DFT results

* Ga3Tl2Mg3 (space group C2/m, no. 12): DFT (PBEsol) density of states within about 0.4 eV of the Fermi energy 0.381 states/eV per atom
* ZnNb4Ti4 (100) (space group I4/mmm, no. 139), d_slab = 18.7 Å: DFT-LDA work function 3.14 eV
* Ta3HfN6 (space group P2_1/m, no. 11), neutral nitrogen-site vacancy (V_N) (site 5 of 6), 40-atom supercell: r2SCAN+SOC density of states within about 0.4 eV of the Fermi energy 0.207 states/eV per atom
* Zr3S2Se4, antimony dopant on a selenium site (Sb_Se) (site 1 of 2) in a sheet, 1-in-12 replacement: DFT (PBEsol) (remark: doubtful) work function 5.46 eV
* Ta2HfTe6 (space group C2/m, no. 12), nanosheet, 2L: DFT-LDA density of states within about 0.2 eV of the Fermi energy 0.630 states/eV per atom
* NbLuO4 (space group P2/c, no. 13): r2SCAN meta-GGA crystal density 7.766 g/cm³, average distance from each atom to its closest neighbor 1.961 Å, lattice constant a 5.057 Å, length of lattice vector b 5.362 Å, lattice constant c 5.257 Å, β (conventional cell) 95.28 deg
* WO3 (space group P-42_1m, no. 113), gold dopant on a tungsten site (Au_W), 25% Au-doped: HSE06 hybrid DFT (remark: doubtful: the moment doesn't fit the electron count, so bands are partly filled on this k-mesh) computed electronic gap between occupied and empty levels 0.000 eV, total magnetic moment per cell 0.500 μB, largest on-site spin moment 0.189 μB
* AlB3P3As (space group Pm, no. 6), selenium dopant on an arsenic site (Se_As), 1-in-8 replacement: PET-OMAD-S (machine-learned potential) substitutional energy 0.16 eV